Computed values

TaRh2Zn [Pmmm] by HSE06 -> density of states within about 0.2 eV of the Fermi level 0.357 states/eV per atom, mean Fermi velocity 5.347 10⁵ m/s, shear modulus (Hill average) 71.82 GPa, Young's modulus (Hill average) 193.2 GPa, Poisson's ratio (Hill average) 0.345, longitudinal speed of sound in a polycrystal 4.880 km/s
Mo2IrAl9 [P312] by HSE06 -> formation energy -0.33 eV per atom
In2Al5Sb4As3 [R3m] by HSE06 (remark: without LO-TO splitting) -> highest zone-center phonon 372 cm⁻¹
LiH [R3m], biaxial ε∥ = -3%, (0001) plane by TPSSh -> computed band gap 4.32 eV
Li5HF4 [R-3m] by r²SCAN+rVV10 -> formation energy -2.65 eV per atom
Ti6HfNb2In3 [Cmmm], +1.2% biaxial strain in the (001) plane by GGA-PBEsol (remark: without LO-TO splitting) -> highest zone-center phonon 240 cm⁻¹
HgZn4Te5 [R3m], +3% [1-100] uniaxial strain, lateral dimensions fixed by Stillinger-Weber (force field) -> energy relative to the unstrained cell 6.785 meV/atom, uniaxial stress, positive in tension 2.488 GPa
MgAg2SiSe4 [I-42m] by GGA-PBEsol -> electron effective mass 0.11 electron masses
Ti4GaSi [I422] by r²SCAN -> lowest optical phonon at the zone centre (negative if imaginary) 127.8 cm⁻¹
Co3IrSb4Te4 [R3] by HSE06 -> density 9.195 g/cm³, mean distance to the nearest neighbour 2.577 Å, lattice constant a 8.885 Å, lattice constant c 10.83 Å, mean distance from Ir to its 6 nearest neighbours 2.644 Å, mean distance from Co to its 6 nearest neighbours 2.578 Å
KMg4Bi3 [P4/mmm] by GGA-PBEsol -> lowest optical phonon at the zone centre (negative if imaginary) 39.11 cm⁻¹, mean lattice thermal conductivity at 300 K 1.148 W/(m K), lattice thermal conductivity across the c axis at 300 K 1.552 W/(m K), lattice thermal conductivity along the c axis at 300 K 0.339 W/(m K), mean lattice thermal conductivity at 300 K with a single isotope of each element 1.180 W/(m K)
ScAl2Si2 [P-3m1] by PET-MAD-S 1.6 (machine-learned potential) -> lowest optical phonon at the zone centre (negative if imaginary) 164.6 cm⁻¹
hexagonal MnPtGa [P63/mmc] by r²SCAN+rVV10 -> formation energy -0.67 eV per atom
InGaS2Se [Cmc2_1] by rVV10 (remark: without LO-TO splitting) -> highest zone-center phonon 353 cm⁻¹
SiC [C2/m], -2.4% uniaxial deformation along [100] by HSE06 -> computed band gap 0.86 eV; vs experiment: unstrained SiC (4H, P63mc): band gap = 3.26 eV (300 K)
CaY2Zn2Au [I4mm] by GGA-PBEsol (remark: without LO-TO splitting) -> highest zone-center phonon 199 cm⁻¹